transition-state theory on ωB97M(2)//PBE0-D3(BJ) gives the gas-phase reaction SiH3(NMe2) + NH3 → SiH3(NH2) + HNMe2 (remark: not checked against measurements; the barrier from the reactants' complex may be much higher) a log10 of the rate per molecule in s⁻¹ at a co-reactant partial pressure of 100 Pa and 200 °C of -10.6, a log10 of the rate per molecule in s⁻¹ at a co-reactant partial pressure of 100 Pa and 300 °C of -8.4 and a log10 of the rate per molecule in s⁻¹ at a co-reactant partial pressure of 100 Pa and 400 °C of -6.9.
transition-state theory on ωB97M-V//PBE0-D3(BJ) predicts that the gas-phase reaction BiCl3 + HF → BiFCl2 + HCl (remark: not checked against measurements; the barrier from the reactants' complex may be much higher) has a log10 of the rate per molecule in s⁻¹ at a co-reactant partial pressure of 100 Pa and 200 °C of -1.1, a log10 of the rate per molecule in s⁻¹ at a co-reactant partial pressure of 100 Pa and 300 °C of -0.3 and a log10 of the rate per molecule in s⁻¹ at a co-reactant partial pressure of 100 Pa and 400 °C of 0.2.